Simulation summary

LDA predicts that tetragonal perovskite strontium zirconate (remark: doubtful: it includes the strain energy of another functional's geometry) has an energy relative to the Imma structure of 6.54 meV/atom.
r²SCAN predicts that cubic perovskite lanthanum aluminate (remark: doubtful: it includes the strain energy of another functional's geometry) has an energy relative to the Imma structure of 1.28 meV/atom.
AM05 predicts that tetragonal BaPbO3 [I4/mcm] (remark: doubtful: it includes the strain energy of another functional's geometry) has an energy relative to the Imma structure of 2.35 meV/atom.